DFT results

Crystal, Space group, System, Method, Result
BaRh2Sn, P63/mmc, -1% biaxial strain in the (10-10) plane, HSE, electronic DOS in a window of about ±0.2 eV centered on the Fermi energy 0.311 states/eV per atom; strain-induced change in total energy 1.690 meV/atom; ⟨σ_∥⟩ (tension positive) -1.166 GPa
CoMo15, "Pm-3m, no. 221", uniaxial [111] strain of +1.5%, SevenNet-0 (machine-learned potential), strain-induced change in total energy 0.347 meV/atom; uniaxial stress σ (positive in tension) 0.559 GPa
Na4TlCl5, "Immm, no. 71", -, GGA-PBEsol, conduction-band effective mass 1.02 mₑ
HfLa2SrO6, "R-3, no. 148", -, r²SCAN, V/N 15.8 Å^3/atom